Simulation summary

The reaction O-H* + Hf(NEtMe)4 → O-Hf(NEtMe)3* + HNEtMe (Hf(NEtMe)4 = tetrakis(ethylmethylamido)hafnium) on hydroxylated m-HfO2(-111) (2.3 terminal OH/nm², 2.3 bridging OH/nm²) (in-plane cell area 1.31 nm², pressure of the gas 10 Pa) was studied in transition-state theory on optB88-vdW//r²SCAN+rVV10 (remark: r2SCAN+rVV10 missed its lab check on sticking probabilities), where its Arrhenius activation energy for reaction from the adsorbed state (250 °C) equals 0.16 eV, its common logarithm of the forward reaction rate coefficient (per second, from the adsorbed state) at 250 °C equals 10.7, its base-10 logarithm of the reverse rate coefficient in s⁻¹ at 250 °C equals 4.5 and its base-10 logarithm of the reactive sticking coefficient, 250 °C equals 0.0.